Computed values

orthorhombic CuPdRhTi [Pmmm, #47], cell parameters taken from ZrRhPdCu | DFT-LDA | density of states within about 0.2 eV of the Fermi level 0.313 states/eV per atom | mean Fermi velocity 2.938 10⁵ m/s
tetragonal ZnPt2Sc [I4/mmm, #139], uniaxial strain ε = -0.75% along [100] | HISS | density of states within about 0.2 eV of the Fermi level 0.223 states/eV per atom | mean Fermi velocity 9.603 10⁵ m/s | energy relative to the unstrained cell 0.411 meV/atom | uniaxial stress, positive in tension -1.083 GPa
hexagonal CoSe [P63/mmc, #194] | GGA-PBEsol | density of states within about 0.2 eV of the Fermi level 0.885 states/eV per atom | mean Fermi velocity 3.497 10⁵ m/s | shear modulus (Hill average) 48.53 GPa | Young's modulus (Hill average) 131.9 GPa | elastic constant C11 228.5 GPa | elastic constant C12 124.1 GPa
trigonal Nb4Ta2C3 [P-3m1, #164] | DFT-LDA | density of states within about 0.2 eV of the Fermi level 0.357 states/eV per atom